First-principles data

InGaZnO<sub>4</sub> quenched into the amorphous state at 3 K ps⁻¹, O atom (bonded to 2 In and 1 Ga; 3.68 Å from the defect) at an O vacancy holding one H (charge -1; as H on metal; the missing O was bonded to 1 Ga and 3 Zn; nearest metals Zn at 2.0 Å, Ga at 2.0 Å, In at 2.1 Å, Zn at 2.8 Å and Ga at 2.9 Å) by LAK on r2SCAN geometries (remark: such values missed their lab check; a learned potential made the glass; metals trap two of the electrons, and in HSE06 such forms are almost never as stable as charge +1) => ¹⁷O quadrupolar coupling constant C_Q 2.23 MHz
the gas-phase protolysis Ti(N(CH3)2)4 + HCOOH → Ti(N(CH3)2)3(HCOO) + HN(CH3)2 by ωB97M-V//ωB97X-D3(BJ) (remark: this method missed its lab check on transition metals' reaction enthalpies) => reaction enthalpy ΔH<sub>r</sub> (298 K) -82.5 kJ/mol, Gibbs free energy of the products relative to the reactants at 100 °C and 1 bar -82.7 kJ/mol, Gibbs free energy of the products relative to the reactants at 200 °C and 1 bar -83.2 kJ/mol, Gibbs free energy of the products relative to the reactants at 300 °C and 1 bar -83.7 kJ/mol, Gibbs free energy of the products relative to the reactants at 400 °C and 1 bar -84.3 kJ/mol
dissociation of adsorbed SiClF<sub>3</sub> into SiF<sub>3</sub>* and Cl* on Si-terminated t-MoSi<sub>2</sub>(112) (tetragonal) by rev-vdW-DF2 (remark: this method missed its lab check) => energy barrier for the surface reaction from the adsorbed initial state 0.58 eV, apparent activation barrier, referenced to the gas-phase reactant 0.30 eV
8-formula-unit anatase TiO<sub>2</sub> supercell with 3 Ce substituted for Ti, single SQS, zero stress, space group P1, ideal anatase axes with a ≤ b by PBEsol (remark: the same calculation in PBEsol on the r2SCAN+rVV10 structure missed its lab check; the anatase cell is probably only metastable; the anatase cell is partly reconstructed; functionals give different forms of the anatase cell) => electronic contribution to the permittivity along a 6.14, ε^∞_bb 6.13, optical dielectric constant along the c axis 5.93
fragmentation of a free AlI molecule into Al⁺ + I⁻ by inelastic electron scattering by PBE0-D3(BJ)//ωB97X-D3(BJ) (remark: not checked against measurements) => thermochemical threshold at 0 K 6.79 eV
ZnF(a) → Zn(a) + F(a) dissociation step on the Ir(111) facet by rev-vdW-DF2 (remark: this method puts whole depositions too far uphill) => reaction energy with each species adsorbed separately 0.74 eV
gaseous WH(OH)Cl4 by ωB97X-D3(BJ) => dipole moment μ 0.69 D
the reaction Rh(PF3)2* + AlH3Cl* → RhH(PF3)2* + AlH2Cl* on Al/Rh-terminated RhAl(110) by r2SCAN+rVV10//rev-vdW-DF2 (remark: this method puts whole depositions too far uphill) => reaction energy with each species adsorbed separately -0.33 eV